r2SCAN+rVV10 predicts that a Pca2_1 Hf0.5Zr0.5O2 (101) slab in vacuum (8 cation layers) (polar axis c, Hf and Zr in alternate planes, 1×2 cell, with 1 × (OH⁻ added on the positive face and H⁺ added on the negative face) per 74 Å² cell) (remark: not checked against measurements; includes the effect of the field from its faces' net charge; the bare film is only metastable) has a total-energy change per pair of compensating surface charges, relative to the bare film, with H2O consumed (negative if favored) of -3.749 eV.
r2SCAN on r2SCAN+rVV10 geometries gives a Pca2_1 ZrO2 (011) slab in vacuum (8 cation layers) (polar axis c, at -3% biaxial strain, with 1 × (OH⁻ added on the positive face and H⁺ added on the negative face) per 36 Å² cell) (remark: not checked against measurements; the bare film is only metastable; it may have no barrier to the lower form; only metastable) a total-energy change per pair of compensating surface charges, relative to the bare film, with H2O consumed (negative if favored) of -4.221 eV.